Q: What does ωB97M-V/SMD//B3LYP-D4 give for the reaction of water with Si(SiH3)3-Br (a cluster model for silicon previously etched with a halogen) that breaks the Si-Br bond in aqueous solution (4 further explicit waters, in pure water, associative path) (remark: this method missed its lab check)?
A: The Gibbs free energy of the reactant complex relative to the separated reactants at 25 °C is 23.5 kJ mol⁻¹, the free energy ΔG of the reaction intermediate referenced to infinitely separated reactants (adduct, 25 °C) is 10.6 kJ mol⁻¹ and the Gibbs free energy of the product complex relative to the separated reactants at 25 °C is -6.7 kJ mol⁻¹.

Task: estimate the LC-ωPBE-D3(BJ)/SMD//B3LYP-D4 result for the aqueous cleavage of the Zn-O bond of Zn(OH)(H2O)2-OIn(OH)2(H2O) (a cluster model of an oxide of In, Ga, Zn or Sn, such as IGZO or ITO) by H3PO4 (3 further explicit waters, etchant at 1 mol/L, a path on which the metal first binds the new group) (remark: this method missed its lab check; includes the metal's uptake of water; the metal may hold too few waters; forms with a further bridge, which can be much lower, were left out).
Answer: Gibbs free energy of the reactant complex relative to the separated reactants at 25 °C -67.0 kJ mol⁻¹, ΔG‡(TS1) vs. separated reactants (Zn–O formation, 25 °C) -57.1 kJ mol⁻¹ and ΔG‡ of the second TS (Zn–O scission with H transfer, 25 °C) measured from the separated reactants -44.0 kJ mol⁻¹

Q: What does LC-ωPBE-D3(BJ)/SMD//B3LYP-D4 give for Si–C bond oxidation by H2SO5 in aqueous solution for the Si(OH)F2-CH3 cluster model of low-k organosilicate glass (3 further explicit waters, etchant at 1 mol/L, its parts already together, multistep oxidation) (remark: this method missed its lab check)?
A: The Gibbs free energy of the reactant complex relative to the separated reactants at 25 °C is 19.7 kJ mol⁻¹, the relative Gibbs free energy of TS1 (Si-O bond forming and 2 H transfers, 25 °C, separated reactants set to zero) is 59.8 kJ mol⁻¹, the free energy ΔG of the reaction intermediate referenced to infinitely separated reactants (adduct, 25 °C) is 59.2 kJ mol⁻¹, the Gibbs energy of the second transition state relative to the separated reactants (C-O forms, Si-C breaks, O-O breaks and 2 H transfers, 25 °C) is 171.2 kJ/mol and the Gibbs free energy of the product complex relative to the separated reactants at 25 °C is -316.4 kJ mol⁻¹.

Task: estimate the DLPNO-CCSD(T)/CBS//B3LYP-D4 plus ωB97M-V/SMD solvation result for the oxidation of the Si–Ge bond in the SiGe cluster model SiH2(GeH3)-GeH3 by H2O2 in aqueous solution (1 further explicit water, etchant at 1 mol/L, one-step oxidation) (remark: this method missed its lab check).
Answer: Gibbs free energy of the reactant complex relative to the separated reactants at 25 °C 29.2 kJ mol⁻¹, Gibbs energy of activation Δ‡G at 25 °C referenced to the separated reactants (Si–O and Ge–O bond making, Si–Ge and O–O bond breaking) 151.1 kJ mol⁻¹ and Gibbs free energy of the product complex relative to the separated reactants at 25 °C -404.2 kJ mol⁻¹

Task: estimate the DLPNO-CCSD(T)/CBS//B3LYP-D4 plus ωB97M-V/SMD solvation result for H3O⁺-mediated Si–Ge bond hydrolysis in SiH3–GeH3 (SiGe cluster model) in aqueous solution (3 further explicit waters, etchant at 1 mol/L, direct path with no adduct) (remark: this method missed its lab check; probably too high, as the hydronium must stay beside the bond).
Answer: Gibbs free energy of the reactant complex relative to the separated reactants at 25 °C 35.8 kJ mol⁻¹, free energy of activation for Si–O bond formation with Si–Ge bond cleavage and 2 hydrogen transfers at 25 °C, measured from the isolated reactants 171.4 kJ mol⁻¹ and Gibbs free energy of the product complex relative to the separated reactants at 25 °C -9.1 kJ mol⁻¹

Q: What does LC-ωPBE-D3(BJ)/SMD//B3LYP-D4 give for H3O⁺-mediated Ta–O bond hydrolysis in TaO(OH)2–OTaO(OH)2 (Ta2O5 cluster model) in aqueous solution (3 further explicit waters, etchant at 1 mol/L, hydrolysis) (remark: this method missed its lab check; includes the metal's uptake of water; the metal may hold too few waters; forms with a further bridge, which can be much lower, were left out)?
A: The Gibbs free energy of the reactant complex relative to the separated reactants at 25 °C is -100.7 kJ mol⁻¹, the transition-state Gibbs energy with respect to the separated reactants (Ta–O scission, 25 °C) is -31.7 kJ mol⁻¹ and the Gibbs free energy of the product complex relative to the separated reactants at 25 °C is -43.0 kJ mol⁻¹.

Task: estimate the LC-ωPBE-D3(BJ)/SMD//B3LYP-D4 result for the aqueous oxidation of the Ge-Ge bond of GeH3-GeH3 (a cluster model of germanium) by H2O2 with HF (3 further explicit waters, etchant at 1 mol/L, its parts already together, one-step oxidation) (remark: this method missed its lab check).
Answer: Gibbs free energy of the reactant complex relative to the separated reactants at 25 °C 22.2 kJ mol⁻¹, GTS − G_reactants (separated reactants) for making 2 Ge-O bonds, breaking Ge-Ge and O-O and transferring H, at 25 °C 196.6 kJ mol⁻¹ and Gibbs free energy of the product complex relative to the separated reactants at 25 °C -339.8 kJ mol⁻¹

Q: What does DLPNO-CCSD(T)/CBS//B3LYP-D4 plus ωB97M-V/SMD solvation give for the aqueous cleavage of the Si-Ge bond of Si(OH)F2-GeH3 (a cluster model of SiGe) by F⁻ (3 further explicit waters, etchant at 1 mol/L, associative path) (remark: this method missed its lab check)?
A: The Gibbs free energy of the reactant complex relative to the separated reactants at 25 °C is 18.6 kJ mol⁻¹, the G_rel of the 1st intermediate (adduct, T = 25 °C, referenced to separated reactants) is -7.6 kJ mol⁻¹, the Gibbs free energy change ΔG on going from the separated reactants to the second TS (Si–Ge scission) at 25 °C is 39.7 kJ mol⁻¹, the Gibbs free energy change at 25 °C from the separated reactants to the second intermediate, with the bond broken and a new group bonded to the central atom is 20.8 kJ mol⁻¹, the Gibbs free energy of intermediate 3 (bond cleaved, new group on the central atom) relative to the separated reactants at 25 °C is 37.1 kJ mol⁻¹ and the Gibbs free energy of the product complex relative to the separated reactants at 25 °C is -107.3 kJ mol⁻¹.

Task: estimate the LC-ωPBE-D3(BJ)/SMD//B3LYP-D4 result for the NH3-promoted aqueous-phase hydrolysis of the Ge-Si linkage in the Ge(OH)3-SiH3 cluster representing SiGe (3 further explicit waters, etchant at 1 mol/L, associative path) (remark: this method missed its lab check).
Answer: Gibbs free energy of the reactant complex relative to the separated reactants at 25 °C 23.2 kJ mol⁻¹, ΔG at 25 °C from the separated reactants to the first transition state (Ge–O bond formation with hydrogen transfer) 42.2 kJ mol⁻¹, G_rel of the 1st intermediate (adduct, T = 25 °C, referenced to separated reactants) 41.2 kJ mol⁻¹, Gibbs free energy change ΔG on going from the separated reactants to the second TS (Ge–Si scission) at 25 °C 129.4 kJ mol⁻¹, Gibbs free energy change at 25 °C from the separated reactants to the second intermediate, with the bond broken and a new group bonded to the central atom 122.7 kJ mol⁻¹ and relative Gibbs energy of the third transition state (hydrogen transfer, 25 °C, separated reactants = 0) 124.8 kJ mol⁻¹

Task: estimate the ωB97M-V/SMD//B3LYP-D4 result for hydrolytic cleavage of the niobium–oxygen bond of the Nb2O5 model compound NbO(OH)2-ONbO(OH)2 by H2O in an aqueous medium (3 further explicit waters, in pure water, hydrolysis) (remark: this method missed its lab check; includes the metal's uptake of water; the metal may hold too few waters; forms with a further bridge, which can be much lower, were left out).
Answer: Gibbs free energy of the reactant complex relative to the separated reactants at 25 °C -39.5 kJ mol⁻¹, transition-state Gibbs energy with respect to the separated reactants (Nb–O scission, 25 °C) 2.9 kJ mol⁻¹ and Gibbs free energy of the product complex relative to the separated reactants at 25 °C -9.1 kJ mol⁻¹

Task: estimate the r²SCAN-D4/SMD//B3LYP-D4 result for Al-N bond breaking by F⁻(aq) in AlN modeled as an Al(OH)F(H2O)-NHAl(OH)2(H2O) cluster (3 further explicit waters, etchant at 1 mol/L, a path on which the metal first binds the new group) (remark: this method missed its lab check; includes the metal's uptake of water; the metal may hold too few waters; forms with a further bridge, which can be much lower, were left out).
Answer: Gibbs free energy of the reactant complex relative to the separated reactants at 25 °C -13.8 kJ mol⁻¹, ΔG at 25 °C from the separated reactants to the first transition state (Al–F bond formation with hydrogen transfer) -2.3 kJ mol⁻¹, relative free energy of the pre-cleavage intermediate carrying a new non-aqua ligand on the metal (25 °C, sum of isolated reactants set to zero) -35.7 kJ mol⁻¹, Gibbs free energy change ΔG on going from the separated reactants to the second TS (Al–N scission) at 25 °C 8.3 kJ mol⁻¹ and Gibbs free energy of the product complex relative to the separated reactants at 25 °C -76.4 kJ mol⁻¹

Task: estimate the LC-ωPBE-D3(BJ)/SMD//B3LYP-D4 result for H2O2-mediated Y–O bond scission in the Y2O3 model cluster Y(OH)F(H2O)-OY(OH)2(H2O) in water without cleavage of the etchant's O–O bond (3 further explicit waters, etchant at 1 mol/L, a path on which the metal first binds the new group) (remark: this method missed its lab check; includes the metal's uptake of water; the metal may hold too few waters; forms with a further bridge, which can be much lower, were left out).
Answer: Gibbs free energy of the reactant complex relative to the separated reactants at 25 °C -79.2 kJ mol⁻¹, ΔG at 25 °C from the separated reactants to the first transition state (Y–O bond formation with hydrogen transfer) -60.7 kJ mol⁻¹, relative free energy of the pre-cleavage intermediate carrying a new non-aqua ligand on the metal (25 °C, sum of isolated reactants set to zero) -90.7 kJ mol⁻¹, Gibbs free energy change ΔG on going from the separated reactants to the second TS (Y–O scission) at 25 °C -52.6 kJ mol⁻¹ and Gibbs free energy of the product complex relative to the separated reactants at 25 °C -66.9 kJ mol⁻¹

Task: estimate the r²SCAN-D4/SMD//B3LYP-D4 result for the oxidative attack of aqueous HO2⁻ on the Ge–Sn bond of the GeF3–SnH3 cluster model of GeSn (3 further explicit waters, etchant at 1 mol/L, multistep oxidation) (remark: this method missed its lab check).
Answer: Gibbs free energy of the reactant complex relative to the separated reactants at 25 °C 57.9 kJ mol⁻¹, G_rel of the 1st intermediate (adduct, T = 25 °C, referenced to separated reactants) 14.3 kJ mol⁻¹, ΔG of the second intermediate vs. separated reactants (adduct, 25 °C) -30.7 kJ mol⁻¹, free energy of the third transition state (Ge-O bond breaking) with respect to the isolated reactants at 25 °C -26.0 kJ mol⁻¹, free energy of adduct intermediate IM3 with respect to the isolated reactants at 25 °C -41.5 kJ mol⁻¹ and Gibbs energy of the fourth transition state relative to the separated reactants (Sn-O forms, Ge-Sn breaks and Ge-O breaks, 25 °C) -0.5 kJ/mol

Task: estimate the PBE0-D3(BJ)/SMD//B3LYP-D4 result for Si–N bond cleavage by aqueous H2PO4⁻ in the silicon nitride cluster model Si(OH)2F-NHSiH3 (3 further explicit waters, etchant at 1 mol/L, associative path) (remark: this method missed its lab check).
Answer: Gibbs free energy of the reactant complex relative to the separated reactants at 25 °C -7.8 kJ mol⁻¹, ΔG‡(TS1) vs. separated reactants (Si–O formation, 25 °C) 16.1 kJ mol⁻¹, G_rel of the 1st intermediate (adduct, T = 25 °C, referenced to separated reactants) 5.7 kJ mol⁻¹, relative Gibbs energy of TS2 (hydrogen transfer, 25 °C, separated reactants as zero) 28.2 kJ mol⁻¹, ΔG of the second intermediate vs. separated reactants (adduct, 25 °C) 0.2 kJ mol⁻¹ and free energy of the third transition state (Si-N bond breaking) with respect to the isolated reactants at 25 °C 9.5 kJ mol⁻¹

Q: What does ωB97M-V/SMD//B3LYP-D4 give for the aqueous cleavage of the Si-Si bond of SiH2-SiH2 in the ring SiH2(SiH2)5 (a cluster model of amorphous silicon) by HF (3 further explicit waters, etchant at 1 mol/L, associative path) (remark: this method missed its lab check)?
A: The Gibbs free energy of the reactant complex relative to the separated reactants at 25 °C is 27.3 kJ mol⁻¹, the free energy ΔG of the reaction intermediate referenced to infinitely separated reactants (adduct, 25 °C) is 81.4 kJ mol⁻¹, the Gibbs energy ΔG of the second TS (silicon–silicon bond cleavage and hydrogen transfer) relative to the separate reactants at 25 °C is 99.9 kJ mol⁻¹ and the Gibbs free energy of the product complex relative to the separated reactants at 25 °C is -46.6 kJ mol⁻¹.

Q: What does PBE0-D3(BJ)/SMD//B3LYP-D4 give for the aqueous cleavage of the Si-O bond of Si(OH)3-OAs(OH)2 (a cluster model of arsenic-doped oxide) by H3PO4 with H3O⁺ (3 further explicit waters, etchant at 1 mol/L, its parts already together, associative path) (remark: this method missed its lab check; a structure keeps a stray imaginary mode)?
A: The Gibbs free energy of the reactant complex relative to the separated reactants at 25 °C is 2.5 kJ mol⁻¹.

Q: What does r²SCAN-D4/SMD//B3LYP-D4 give for the scission by aqueous HF2⁻ of the Sn–N bond in a SnF3-NHSn(OH)3 cluster modeling the oxidized surface of tin nitride (3 further explicit waters, etchant at 1 mol/L, a path on which the metal first binds the new group) (remark: this method missed its lab check; includes the metal's uptake of water; the metal may hold too few waters; forms with a further bridge, which can be much lower, were left out)?
A: The Gibbs free energy of the reactant complex relative to the separated reactants at 25 °C is -179.8 kJ mol⁻¹, the ΔG at 25 °C from the separated reactants to the first transition state (Sn–F bond formation with hydrogen transfer) is -150.2 kJ mol⁻¹, the free energy of intermediate 1 (bond not yet cleaved, new ligand other than water bound to the metal) at 25 °C with respect to the separated reactants is -228.7 kJ mol⁻¹, the Gibbs energy of the second transition state relative to the separated reactants (Sn-F forms, Sn-O breaks and H transfer, 25 °C) is -163.0 kJ/mol, the relative free energy of the bond-intact second intermediate bearing a new non-aqua ligand on the metal (25 °C, sum of isolated reactants set to zero) is -248.3 kJ mol⁻¹ and the Gibbs energy of the third transition state relative to the separated reactants (Sn-O forms, Sn-N breaks and H transfer, 25 °C) is -137.9 kJ/mol.

Q: What does LC-ωPBE-D3(BJ)/SMD//B3LYP-D4 give for the breaking of the Ge-Si bond in a cluster model of SiGe, Ge(SiH3)2(OH)-SiH3, by HF with H3O⁺ participation in the aqueous phase (3 further explicit waters, etchant at 1 mol/L, its parts already together, direct path with no adduct) (remark: this method missed its lab check)?
A: The Gibbs free energy of the reactant complex relative to the separated reactants at 25 °C is 8.1 kJ mol⁻¹, the free energy of activation for Ge–F bond formation with Ge–Si bond cleavage and 2 hydrogen transfers at 25 °C, measured from the isolated reactants is 177.2 kJ mol⁻¹ and the Gibbs free energy of the product complex relative to the separated reactants at 25 °C is -1.2 kJ mol⁻¹.

Task: estimate the LC-ωPBE-D3(BJ)/SMD//B3LYP-D4 result for oxalic acid cleavage of the Ge-O bond in Ge(OH)3-OGe(OH)3, a cluster model of GeO2, in aqueous solution (3 further explicit waters, etchant at 1 mol/L, associative path) (remark: this method missed its lab check).
Answer: Gibbs free energy of the reactant complex relative to the separated reactants at 25 °C 26.9 kJ mol⁻¹, ΔG‡(TS1) vs. separated reactants (Ge–O formation, 25 °C) 59.7 kJ mol⁻¹, G_rel of the 1st intermediate (adduct, T = 25 °C, referenced to separated reactants) 37.0 kJ mol⁻¹, ΔG of the second intermediate vs. separated reactants (adduct, 25 °C) 22.4 kJ mol⁻¹, free energy of the third transition state (Ge–O bond forming, hydrogen transfer) with respect to the isolated reactants at 25 °C 46.1 kJ mol⁻¹ and free energy of adduct intermediate IM3 with respect to the isolated reactants at 25 °C 6.6 kJ mol⁻¹

Task: estimate the PBE0-D3(BJ)/SMD//B3LYP-D4 result for the H3O⁺-assisted aqueous hydrolysis of the Ge-O bond in the Ge silicate cluster GeF3-OSi(OH)3 (3 further explicit waters, etchant at 1 mol/L, associative path) (remark: this method missed its lab check).
Answer: Gibbs free energy of the reactant complex relative to the separated reactants at 25 °C 28.5 kJ mol⁻¹, ΔG at 25 °C from the separated reactants to the first transition state (Ge–O bond formation with hydrogen transfer) 32.5 kJ mol⁻¹, G_rel of the 1st intermediate (adduct, T = 25 °C, referenced to separated reactants) 7.4 kJ mol⁻¹, Gibbs free energy of TS2 (Ge–O bond formation) relative to the separated reactants at 25 °C 22.7 kJ mol⁻¹, ΔG of the second intermediate vs. separated reactants (adduct, 25 °C) 1.3 kJ mol⁻¹ and free energy of adduct intermediate IM3 with respect to the isolated reactants at 25 °C 2.5 kJ mol⁻¹

Task: estimate the ωB97M-V/SMD//B3LYP-D4 result for the aqueous cleavage of the Zr-O bond of Zr(OH)F2-OZr(OH)3 (a cluster model of ZrO2) by H3PO4 (3 further explicit waters, etchant at 1 mol/L, a path on which the metal first binds the new group) (remark: this method missed its lab check; includes the metal's uptake of water; the metal may hold too few waters; forms with a further bridge, which can be much lower, were left out).
Answer: Gibbs free energy of the reactant complex relative to the separated reactants at 25 °C -104.0 kJ mol⁻¹, ΔG‡(TS1) vs. separated reactants (Zr–O formation, 25 °C) -97.4 kJ mol⁻¹, free energy of intermediate 1 (bond not yet cleaved, new ligand other than water bound to the metal) at 25 °C with respect to the separated reactants -149.3 kJ mol⁻¹, relative Gibbs energy of TS2 (hydrogen transfer, 25 °C, separated reactants as zero) -122.2 kJ mol⁻¹, relative free energy of the bond-intact second intermediate bearing a new non-aqua ligand on the metal (25 °C, sum of isolated reactants set to zero) -142.6 kJ mol⁻¹ and Gibbs free energy of TS3 (Zr-O bond formation) relative to the separated reactants at 25 °C -106.6 kJ mol⁻¹

Task: estimate the ωB97M-V/SMD//B3LYP-D4 result for Si-Si bond cleavage in SiH2(SiH3)-SiH3 (a cluster model of silicon) by OH⁻ in aqueous solution (1 further explicit water, etchant at 1 mol/L, associative path) (remark: this method missed its lab check; with so few waters the separated reactants lie too high, so the etchant seems too reactive).
Answer: Gibbs free energy of the reactant complex relative to the separated reactants at 25 °C 25.9 kJ mol⁻¹, G_rel of the 1st intermediate (adduct, T = 25 °C, referenced to separated reactants) 5.2 kJ mol⁻¹, Gibbs energy change from the separated reactants to transition state 2 (Si–Si bond scission) at 25 °C 10.8 kJ mol⁻¹, Gibbs free energy change at 25 °C from the separated reactants to the second intermediate, with the bond broken and a new group bonded to the central atom 4.0 kJ mol⁻¹, relative Gibbs energy of the third transition state (hydrogen transfer, 25 °C, separated reactants = 0) 5.3 kJ mol⁻¹ and Gibbs free energy of the product complex relative to the separated reactants at 25 °C -80.8 kJ mol⁻¹

Task: estimate the ωB97M-V/SMD//B3LYP-D4 result for HF2⁻ attack on a GeH2(SiH3)-SiH3 cluster representing SiGe with Ge–Si bond rupture in aqueous medium (6 further explicit waters, etchant at 1 mol/L, direct path with no adduct) (remark: this method missed its lab check).
Answer: Gibbs free energy of the reactant complex relative to the separated reactants at 25 °C 26.8 kJ mol⁻¹, Gibbs energy of the transition state relative to the separated reactants (Si-F forms, Ge-F forms, Ge-Si breaks and H transfer, 25 °C) 161.5 kJ/mol and Gibbs free energy of the product complex relative to the separated reactants at 25 °C 18.0 kJ mol⁻¹

Q: What does PBE0-D3(BJ)/SMD//B3LYP-D4 give for the aqueous cleavage of the Hf-N bond of HfF3-NH2 (a cluster model of the oxidised surface of a nitride of Hf) by HF2⁻ (3 further explicit waters, etchant at 1 mol/L, a path on which the metal first binds the new group) (remark: this method missed its lab check; includes the metal's uptake of water; the metal may hold too few waters)?
A: The Gibbs free energy of the reactant complex relative to the separated reactants at 25 °C is -138.8 kJ mol⁻¹, the ΔG at 25 °C from the separated reactants to the first transition state (Hf–F bond formation with hydrogen transfer) is -106.5 kJ mol⁻¹, the free energy of intermediate 1 (bond not yet cleaved, new ligand other than water bound to the metal) at 25 °C with respect to the separated reactants is -173.4 kJ mol⁻¹, the Gibbs free energy of TS2 (Hf–F bond formation) relative to the separated reactants at 25 °C is -140.8 kJ mol⁻¹, the relative free energy of the bond-intact second intermediate bearing a new non-aqua ligand on the metal (25 °C, sum of isolated reactants set to zero) is -205.4 kJ mol⁻¹ and the free energy of the third transition state (Hf-N bond breaking) with respect to the isolated reactants at 25 °C is -154.7 kJ mol⁻¹.